Relaxed structures from a DFT study of C on P's site at the Ga core of the Lomer edge dislocation in GaP (F-43m)

They can include metastable forms and reference structures, such as a clean host or a free molecule. Learned potentials proposed many of the starting structures, and made any amorphous part.

The defect in the dipole's cell (CGa280P279, net moment 1 μB), relaxed in r2SCAN:
560
Lattice="19.1433 -19.3605 -1.9294 19.1434 19.3605 1.9258 0 0 15.4207" pbc="T T T"
P 10.207 -5.14 -0.073
Ga 19.169 -17.299 -0.002
P 17.365 -15.865 -0.002
P 21.186 -15.92 -0.002
Ga 19.65 -11.769 -0.003
Ga 23.492 -11.807 -0.002
Ga 15.892 -11.652 -0.008
Ga 12.144 -11.499 -0.003
P 25.49 -10.456 -0.002
P 21.591 -10.389 -0.003
P 10.207 -10.25 -0.003
P 17.814 -10.333 -0.004
P 14.062 -10.236 -0.018
Ga 8.318 -6.421 -0.012
Ga 12.096 -6.42 -0.013
Ga 15.86 -6.307 -0.005
Ga 19.586 -6.221 -0.002
Ga 23.446 -6.207 -0.003
Ga 27.377 -6.124 -0.002
Ga 31.324 -6.124 -0.003
P 6.474 -5.026 -0.007
P 13.94 -5.026 -0.008
P 17.65 -4.84 -0.002
P 21.463 -4.826 -0.002
P 25.352 -4.769 -0.003
P 33.349 -4.77 -0.003
P 29.351 -4.655 -0.003
Ga 9.002 -1.226 -0.004
Ga 11.412 -1.226 -0.003
Ga 5.327 -0.794 0.003
Ga 15.086 -0.794 0.002
Ga 1.472 -0.714 0
Ga 18.943 -0.714 -0.001
Ga 22.828 -0.669 -0.002
Ga 35.873 -0.668 -0.003
Ga 26.781 -0.573 -0.002
Ga 31.921 -0.573 -0.003
P 18.788 -18.645 1.927
Ga 21.395 -14.552 1.925
Ga 17.577 -14.499 1.923
P 23.41 -13.208 1.925
P 19.542 -13.137 1.925
P 15.831 -12.984 1.921
Ga 10.207 -8.963 1.926
Ga 14.059 -8.962 1.923
Ga 17.818 -8.994 1.924
Ga 21.595 -8.998 1.925
Ga 25.482 -9.024 1.925
Ga 29.351 -9.031 1.925
P 8.278 -7.697 1.925
P 12.136 -7.697 1.925
P 15.942 -7.622 1.924
P 19.687 -7.59 1.925
P 23.528 -7.612 1.925
P 27.416 -7.562 1.925
Ga 10.207 -3.898 1.89
Ga 6.575 -3.726 1.923
Ga 13.839 -3.726 1.923
Ga 17.464 -3.484 1.926
Ga 21.283 -3.452 1.926
Ga 25.222 -3.371 1.925
Ga 33.48 -3.371 1.925
Ga 29.351 -3.222 1.925
P 8.451 -2.442 1.929
P 11.963 -2.442 1.929
P 4.92 -2.132 1.928
P 15.493 -2.132 1.926
P 19.282 -2.064 1.926
P 23.142 -2.032 1.926
P 35.559 -2.031 1.925
P 27.151 -1.926 1.925
P 31.551 -1.926 1.925
Ga 7.866 1.816 1.923
Ga 12.548 1.816 1.923
Ga 3.886 2.011 1.928
Ga 16.528 2.011 1.927
Ga 20.389 2.061 1.926
Ga 24.175 2.121 1.926
Ga 34.527 2.122 1.924
Ga 27.701 2.578 1.925
Ga 31.001 2.578 1.925
P 10.207 2.979 1.926
P 5.997 3.319 1.924
P 14.417 3.319 1.923
P 18.372 3.44 1.926
P 22.193 3.495 1.926
P 25.757 3.773 1.925
P 32.944 3.773 1.924
P 29.351 4.123 1.925
Ga 8.268 7.417 1.929
Ga 12.147 7.417 1.928
Ga 16.066 7.553 1.927
Ga 19.908 7.591 1.925
Ga 23.666 7.708 1.918
Ga 27.414 7.861 1.923
P 10.207 8.883 1.927
P 14.068 8.904 1.927
P 17.967 8.97 1.926
P 21.743 9.028 1.924
P 25.495 9.124 1.908
Ga 19.971 13.139 1.926
Ga 23.697 13.054 1.922
Ga 16.112 13.153 1.926
P 18.094 14.534 1.926
P 21.907 14.52 1.926
P 23.727 6.377 3.848
Ga 25.498 10.398 3.85
Ga 19.167 -17.296 3.854
P 17.363 -15.86 3.854
P 21.185 -15.92 3.853
Ga 19.652 -11.769 3.853
Ga 23.493 -11.808 3.852
Ga 15.902 -11.665 3.854
Ga 12.145 -11.503 3.854
P 25.491 -10.457 3.852
P 21.593 -10.39 3.853
P 10.207 -10.252 3.854
P 14.074 -10.254 3.854
P 17.817 -10.333 3.854
Ga 8.302 -6.413 3.855
Ga 12.112 -6.413 3.854
Ga 15.869 -6.312 3.854
Ga 19.59 -6.222 3.853
Ga 23.448 -6.207 3.853
Ga 27.378 -6.124 3.853
Ga 31.324 -6.125 3.852
P 10.207 -5.149 3.854
P 6.461 -5.027 3.855
P 13.953 -5.027 3.854
P 17.655 -4.841 3.854
P 21.466 -4.827 3.853
P 25.353 -4.77 3.853
P 33.348 -4.77 3.853
P 29.351 -4.655 3.853
Ga 8.998 -1.202 3.855
Ga 11.416 -1.202 3.855
Ga 5.325 -0.796 3.855
Ga 15.088 -0.795 3.854
Ga 1.469 -0.713 3.856
Ga 18.945 -0.713 3.854
Ga 22.83 -0.668 3.853
Ga 35.871 -0.668 3.852
Ga 26.782 -0.572 3.853
Ga 31.92 -0.572 3.853
P 7.429 0.505 3.855
P 12.984 0.505 3.854
P 3.522 0.664 3.856
P 16.892 0.664 3.854
P 20.77 0.716 3.854
P 24.656 0.787 3.854
P 34.046 0.788 3.852
P 28.23 1.297 3.853
P 30.471 1.297 3.853
Ga 10.207 4.447 3.854
Ga 6.156 4.704 3.854
Ga 14.258 4.704 3.854
Ga 18.163 4.808 3.854
Ga 21.981 4.861 3.851
Ga 25.66 5.097 3.852
Ga 33.041 5.097 3.852
Ga 29.351 5.373 3.851
P 8.248 5.967 3.854
P 12.166 5.967 3.854
P 16.148 6.152 3.854
P 20.016 6.223 3.853
P 27.417 6.577 3.851
P 31.284 6.577 3.851
Ga 14.076 10.337 3.854
Ga 17.962 10.361 3.854
Ga 21.74 10.367 3.852
P 16.03 11.748 3.854
P 23.616 11.738 3.851
P 12.142 11.798 3.854
P 19.87 11.77 3.853
Ga 18.275 15.909 3.854
Ga 22.094 15.876 3.854
P 20.275 17.297 3.854
P 18.79 -18.645 5.781
Ga 21.395 -14.551 5.781
Ga 17.577 -14.499 5.784
P 23.407 -13.204 5.781
P 19.541 -13.137 5.781
P 15.831 -12.983 5.787
Ga 10.207 -8.962 5.783
Ga 14.059 -8.962 5.785
Ga 17.818 -8.994 5.783
Ga 21.596 -8.999 5.781
Ga 25.483 -9.024 5.78
Ga 29.351 -9.032 5.779
P 8.278 -7.697 5.784
P 12.136 -7.697 5.784
P 15.942 -7.622 5.784
P 19.687 -7.59 5.781
P 23.528 -7.612 5.78
P 27.416 -7.563 5.78
Ga 10.207 -3.898 5.819
Ga 6.575 -3.726 5.787
Ga 13.839 -3.726 5.786
Ga 17.464 -3.484 5.781
Ga 21.283 -3.452 5.781
Ga 25.222 -3.371 5.78
Ga 33.48 -3.371 5.78
Ga 29.351 -3.222 5.78
P 8.451 -2.442 5.781
P 11.963 -2.443 5.78
P 4.921 -2.132 5.783
P 15.493 -2.132 5.781
P 19.282 -2.064 5.781
P 23.142 -2.032 5.781
P 35.559 -2.032 5.78
P 27.151 -1.926 5.781
P 31.551 -1.926 5.78
Ga 7.865 1.817 5.786
Ga 12.549 1.816 5.785
Ga 3.886 2.011 5.782
Ga 16.528 2.011 5.781
Ga 20.391 2.064 5.781
Ga 24.175 2.122 5.781
Ga 34.527 2.123 5.78
Ga 27.701 2.58 5.78
Ga 31 2.58 5.78
P 10.207 2.979 5.783
P 5.996 3.32 5.786
P 14.418 3.319 5.785
P 18.373 3.441 5.782
P 22.195 3.5 5.782
P 25.757 3.775 5.781
P 32.944 3.775 5.78
P 29.351 4.126 5.78
Ga 8.268 7.417 5.78
Ga 12.147 7.417 5.78
Ga 16.065 7.552 5.781
Ga 19.906 7.591 5.781
Ga 23.655 7.696 5.781
Ga 27.413 7.857 5.781
P 10.207 8.883 5.781
P 14.067 8.904 5.781
P 17.965 8.97 5.781
P 21.741 9.028 5.781
P 25.484 9.107 5.781
Ga 23.689 13.049 5.781
Ga 19.968 13.139 5.781
Ga 16.11 13.153 5.782
P 18.091 14.534 5.781
P 21.902 14.519 5.781
Ga 19.17 -17.299 7.708
P 17.366 -15.865 7.709
P 21.188 -15.92 7.708
Ga 19.65 -11.769 7.71
Ga 23.491 -11.806 7.708
Ga 15.892 -11.652 7.716
Ga 12.144 -11.499 7.712
P 25.49 -10.456 7.708
P 21.59 -10.388 7.709
P 17.814 -10.333 7.711
P 10.207 -10.25 7.712
P 14.062 -10.236 7.726
Ga 8.318 -6.421 7.722
Ga 12.096 -6.42 7.721
Ga 15.861 -6.307 7.713
Ga 19.587 -6.221 7.709
Ga 23.446 -6.207 7.708
Ga 27.377 -6.125 7.708
Ga 31.324 -6.125 7.708
P 6.474 -5.026 7.717
P 13.94 -5.026 7.716
P 17.651 -4.84 7.709
P 21.464 -4.827 7.709
P 25.352 -4.77 7.708
P 33.349 -4.77 7.708
P 29.351 -4.655 7.708
Ga 9.002 -1.226 7.713
Ga 11.412 -1.226 7.713
Ga 5.327 -0.794 7.707
Ga 15.087 -0.794 7.706
Ga 1.471 -0.713 7.71
Ga 18.943 -0.714 7.708
Ga 22.829 -0.668 7.708
Ga 35.873 -0.668 7.707
Ga 26.781 -0.572 7.708
Ga 31.921 -0.572 7.708
P 7.44 0.49 7.718
P 12.974 0.49 7.718
P 3.524 0.665 7.71
P 16.89 0.665 7.709
P 20.768 0.715 7.708
P 24.655 0.787 7.709
P 34.047 0.787 7.707
P 28.23 1.296 7.707
P 30.471 1.297 7.707
Ga 10.207 4.458 7.702
Ga 6.154 4.712 7.709
Ga 14.26 4.711 7.708
Ga 18.163 4.809 7.709
Ga 21.981 4.861 7.711
Ga 25.66 5.097 7.709
Ga 33.041 5.098 7.708
Ga 29.351 5.373 7.709
P 8.247 5.972 7.708
P 12.167 5.972 7.708
P 16.15 6.156 7.71
P 20.017 6.223 7.709
P 23.727 6.377 7.714
P 27.417 6.577 7.71
P 31.284 6.577 7.709
Ga 14.075 10.336 7.709
Ga 17.962 10.361 7.709
Ga 21.74 10.367 7.71
Ga 25.498 10.398 7.712
P 16.03 11.748 7.709
P 23.616 11.738 7.711
P 12.142 11.798 7.709
P 19.87 11.77 7.709
Ga 18.275 15.909 7.709
Ga 22.094 15.876 7.709
P 20.275 17.296 7.709
P 10.207 -5.14 7.782
P 18.794 -18.646 9.636
Ga 21.396 -14.552 9.636
Ga 17.58 -14.502 9.636
P 23.408 -13.205 9.636
P 19.542 -13.138 9.636
P 15.832 -12.989 9.638
Ga 17.811 -8.992 9.639
Ga 21.591 -8.996 9.637
Ga 25.481 -9.023 9.636
Ga 29.351 -9.031 9.636
Ga 10.207 -8.948 9.632
P 15.934 -7.621 9.639
P 19.681 -7.589 9.637
P 23.525 -7.612 9.636
P 27.415 -7.562 9.636
Ga 17.456 -3.486 9.637
Ga 21.278 -3.452 9.636
Ga 25.219 -3.371 9.636
Ga 33.482 -3.371 9.635
Ga 29.351 -3.222 9.636
P 8.515 -2.52 9.626
P 11.899 -2.521 9.626
P 4.93 -2.126 9.636
P 15.485 -2.126 9.635
P 19.275 -2.064 9.637
P 23.138 -2.032 9.636
P 35.563 -2.032 9.635
P 27.15 -1.926 9.636
P 31.552 -1.927 9.635
Ga 7.876 1.833 9.623
Ga 12.539 1.832 9.623
Ga 3.891 2.014 9.634
Ga 16.524 2.014 9.633
Ga 20.388 2.062 9.636
Ga 24.174 2.121 9.636
Ga 34.528 2.122 9.635
Ga 27.701 2.578 9.635
Ga 31.001 2.577 9.635
P 10.207 2.994 9.633
P 6 3.325 9.638
P 14.414 3.325 9.637
P 18.37 3.441 9.636
P 22.192 3.495 9.637
P 25.757 3.773 9.636
P 32.944 3.773 9.636
P 29.351 4.123 9.635
Ga 8.268 7.419 9.636
Ga 12.146 7.419 9.636
Ga 16.067 7.554 9.637
Ga 19.908 7.591 9.638
Ga 23.666 7.708 9.643
Ga 27.414 7.861 9.638
P 10.207 8.884 9.637
P 14.068 8.904 9.637
P 17.968 8.971 9.638
P 21.743 9.028 9.638
Ga 19.971 13.139 9.637
Ga 23.697 13.054 9.64
Ga 16.112 13.153 9.637
P 18.094 14.534 9.637
P 21.907 14.52 9.637
Ga 14.03 -8.929 9.658
P 8.303 -7.652 9.681
P 12.111 -7.652 9.68
Ga 6.571 -3.728 9.66
Ga 13.844 -3.727 9.659
P 25.495 9.124 9.653
Ga 10.207 -4.083 9.906
Ga 19.17 -17.299 11.564
P 17.366 -15.865 11.564
P 21.188 -15.92 11.564
Ga 19.651 -11.769 11.564
Ga 23.492 -11.806 11.563
Ga 15.898 -11.661 11.564
Ga 12.139 -11.499 11.565
P 25.49 -10.456 11.563
P 21.591 -10.389 11.563
P 14.068 -10.251 11.564
P 17.815 -10.334 11.564
P 10.207 -10.243 11.565
Ga 8.56 -6.253 11.565
Ga 11.854 -6.253 11.565
Ga 15.818 -6.307 11.564
Ga 19.568 -6.219 11.564
Ga 23.439 -6.207 11.563
Ga 27.375 -6.125 11.563
Ga 31.326 -6.125 11.563
C 10.207 -5.178 11.565
P 6.539 -5.051 11.565
P 13.876 -5.05 11.565
P 17.62 -4.843 11.564
P 21.452 -4.828 11.564
P 25.348 -4.77 11.563
P 33.353 -4.771 11.563
P 29.351 -4.656 11.563
Ga 8.853 -1.312 11.565
Ga 11.561 -1.312 11.565
Ga 5.322 -0.799 11.565
Ga 15.092 -0.799 11.564
Ga 1.474 -0.714 11.566
Ga 18.94 -0.714 11.564
Ga 22.827 -0.668 11.563
Ga 35.875 -0.668 11.562
Ga 26.78 -0.573 11.563
Ga 31.922 -0.573 11.563
P 7.456 0.522 11.565
P 12.958 0.522 11.565
P 3.53 0.671 11.566
P 16.884 0.671 11.564
P 20.764 0.715 11.564
P 24.653 0.786 11.564
P 34.049 0.787 11.562
P 28.23 1.295 11.563
P 30.471 1.296 11.563
Ga 10.207 4.459 11.565
Ga 6.156 4.713 11.565
Ga 14.259 4.712 11.565
Ga 18.162 4.808 11.564
Ga 21.979 4.858 11.564
Ga 25.661 5.097 11.564
Ga 33.04 5.097 11.563
Ga 29.351 5.371 11.563
P 8.248 5.973 11.565
P 12.166 5.973 11.565
P 16.149 6.156 11.565
P 20.016 6.222 11.564
P 23.725 6.372 11.564
P 27.419 6.575 11.564
P 31.283 6.576 11.564
Ga 14.077 10.337 11.565
Ga 17.966 10.363 11.565
Ga 21.747 10.369 11.566
Ga 25.528 10.431 11.584
P 16.033 11.748 11.565
P 23.623 11.739 11.566
P 12.142 11.798 11.565
P 19.877 11.771 11.565
Ga 18.28 15.909 11.565
Ga 22.102 15.875 11.565
P 20.283 17.296 11.564
Ga 10.207 -4.083 13.224
P 8.303 -7.652 13.45
P 12.111 -7.652 13.449
P 18.791 -18.646 13.491
Ga 21.395 -14.552 13.492
Ga 17.579 -14.502 13.491
P 23.408 -13.205 13.491
P 19.542 -13.138 13.491
P 15.832 -12.989 13.491
Ga 17.811 -8.992 13.49
Ga 21.592 -8.997 13.49
Ga 25.481 -9.023 13.491
Ga 29.351 -9.031 13.491
Ga 10.207 -8.948 13.498
Ga 14.03 -8.929 13.471
P 15.934 -7.621 13.489
P 19.681 -7.589 13.49
P 23.525 -7.612 13.491
P 27.415 -7.562 13.491
Ga 6.57 -3.728 13.471
Ga 13.844 -3.727 13.47
Ga 17.455 -3.486 13.49
Ga 21.278 -3.452 13.491
Ga 25.219 -3.371 13.49
Ga 33.482 -3.371 13.49
Ga 29.351 -3.222 13.49
P 8.515 -2.52 13.504
P 11.899 -2.52 13.504
P 4.93 -2.126 13.495
P 15.484 -2.126 13.494
P 19.274 -2.065 13.491
P 23.138 -2.032 13.491
P 35.563 -2.032 13.49
P 27.149 -1.927 13.49
P 31.552 -1.927 13.49
Ga 7.876 1.833 13.507
Ga 12.539 1.832 13.506
Ga 3.891 2.014 13.497
Ga 16.524 2.014 13.495
Ga 20.388 2.062 13.492
Ga 24.174 2.121 13.491
Ga 34.528 2.122 13.49
Ga 27.701 2.577 13.491
Ga 31.001 2.577 13.491
P 10.207 2.994 13.497
P 6 3.325 13.492
P 14.414 3.324 13.492
P 18.37 3.44 13.492
P 22.192 3.495 13.491
P 25.757 3.772 13.491
P 32.944 3.773 13.49
P 29.351 4.123 13.491
Ga 8.268 7.419 13.494
Ga 12.146 7.419 13.494
Ga 16.066 7.554 13.492
Ga 19.907 7.591 13.492
Ga 23.66 7.7 13.491
Ga 27.419 7.862 13.491
P 10.207 8.884 13.493
P 14.068 8.904 13.492
P 17.967 8.971 13.492
P 21.742 9.026 13.491
P 25.489 9.109 13.491
Ga 19.989 13.142 13.492
Ga 23.739 13.053 13.491
Ga 16.119 13.153 13.492
P 18.106 14.533 13.492
P 21.937 14.517 13.492
P 7.439 0.49 15.412
P 12.974 0.49 15.412
P 3.524 0.665 15.421
P 16.89 0.665 15.419
P 20.767 0.714 15.419
P 24.654 0.786 15.419
P 34.047 0.787 15.417
P 28.23 1.296 15.418
P 30.471 1.296 15.418
Ga 10.207 4.457 15.427
Ga 6.154 4.711 15.422
Ga 14.26 4.711 15.421
Ga 18.163 4.808 15.42
Ga 21.979 4.858 15.419
Ga 25.661 5.097 15.418
Ga 33.04 5.097 15.417
Ga 29.351 5.371 15.418
P 8.247 5.972 15.421
P 12.167 5.971 15.421
P 16.15 6.155 15.419
P 20.016 6.222 15.419
P 23.725 6.372 15.418
P 27.419 6.575 15.418
P 31.283 6.576 15.417
Ga 14.077 10.337 15.42
Ga 17.966 10.363 15.419
Ga 21.747 10.368 15.417
Ga 25.528 10.431 15.398
P 16.033 11.748 15.42
P 23.623 11.739 15.416
P 12.142 11.798 15.42
P 19.876 11.771 15.418
Ga 18.28 15.909 15.419
Ga 22.102 15.874 15.418
P 20.283 17.296 15.418
